First-principles data

When the surface reaction CH3C(CH2)C(CH2)(CH3)O* + O* ⟶ CH3C(CH)C(CH2)(CH3)O* + OH* on the Ru(0001) slab is calculated with harmonic transition-state theory on r2SCAN+rVV10//rev-vdW-DF2 (remark: the same calculation in rev-vdW-DF2 missed its lab check on barriers), the common logarithm of the rate constant of the forward reaction in s⁻¹ per site, at 200 °C and unit coverages is -3.2, the common logarithm of the rate constant of the forward reaction in s⁻¹ per site, at 300 °C and unit coverages is -0.3, the common logarithm of the rate constant of the forward reaction in s⁻¹ per site, at 400 °C and unit coverages is 1.7 and the log10 of the reverse rate constant in s⁻¹ at 300 °C, per site at unit coverages is 2.2. When the reaction SiH3CH3* → CH3* + SiH3* on Mo(110) is calculated with harmonic transition-state theory on rev-vdW-DF2 (remark: this method missed its lab check on barriers; it probably has a faster way to split), the log10 of the rate constant of the forward reaction in s⁻¹ at 200 °C is 8.2, the log10 of the rate constant of the forward reaction in s⁻¹ at 300 °C is 9.1, the log10 of the rate constant of the forward reaction in s⁻¹ at 400 °C is 9.7, the log10 of the reverse rate constant in s⁻¹ at 300 °C, per site at unit coverages is 3.8 and the log10 γ at 300 °C, γ = reaction probability per gas-surface collision is 0.0. When the reaction H2* → 2 H* on Ir(111) is calculated with harmonic transition-state theory on rev-vdW-DF2 (remark: this method missed its lab check on barriers; a stray imaginary mode, so a lower structure may lie near; the saddle is mainly another motion than the bond's breaking), the log10 of the rate constant of the forward reaction in s⁻¹ at 200 °C is 10.7, the log10 of the rate constant of the forward reaction in s⁻¹ at 300 °C is 10.8, the log10 of the rate constant of the forward reaction in s⁻¹ at 400 °C is 10.9, the log10 of the reverse rate constant in s⁻¹ at 300 °C, per site at unit coverages is 6.0 and the log10 γ at 300 °C, γ = reaction probability per gas-surface collision is -0.4. We ran harmonic transition-state theory on rev-vdW-DF2 on the reaction Rh(acac)2* + O* → Rh(acac)* + CH3C(O)2CHC(CH3)O* on Rh(211) (acac: acetylacetonate) (remark: this method missed its lab check on barriers; DFT didn't follow the whole path; further bonds break past the saddle) and found that its common logarithm of the rate constant of the forward reaction in s⁻¹ per site, at 200 °C and unit coverages is -5.7, its common logarithm of the rate constant of the forward reaction in s⁻¹ per site, at 300 °C and unit coverages is -2.4, its common logarithm of the rate constant of the forward reaction in s⁻¹ per site, at 400 °C and unit coverages is -0.1 and its log10 of the reverse rate constant in s⁻¹ at 300 °C, per site at unit coverages is 3.5.